Computed values

Task: estimate the r2SCAN+rVV10 result for the reaction O-H* + (O)2Ta(NMe2)3* → (O)3Ta(NMe2)2* + HNMe2 (later ligand exchange; following O-H* + Ta(NMe2)5 → O-Ta(NMe2)4* + HNMe2 and then O-H* + O-Ta(NMe2)4* → (O)2Ta(NMe2)3* + HNMe2; the grafted Ta is bonded to two O and one OH of the surface) on hydroxylated α-Al₂O₃(0001) slab carrying 15.3 bridging OH groups per square nanometre (1.37 nm² supercell) (remark: charges from the smooth valence density).
Answer: Bader charge on the reacting O atom in the transition state -1.54 e, Bader charge on the reacting H atom in the transition state 0.57 e, Bader charge on the reacting Ta atom in the transition state 2.76 e and Bader charge on the reacting N atom in the transition state -1.26 e